First-principles data

According to r²SCAN, Pt5Ti in #10 has a density of states within about 0.4 eV of the Fermi level of 0.771 states/eV per atom.
According to PBEsol, Ir2PtNiAl4 in P4mm has a density of states within about 0.4 eV of the Fermi level of 0.292 states/eV per atom.
At the PBEsol level, Cu5Sb in #12 shows a density of states within about 0.4 eV of the Fermi level of 0.284 states/eV per atom.
According to HSEsol, La2TiZnBi2O2 in P-4m2 has a density of states within about 0.4 eV of the Fermi level of 0.449 states/eV per atom.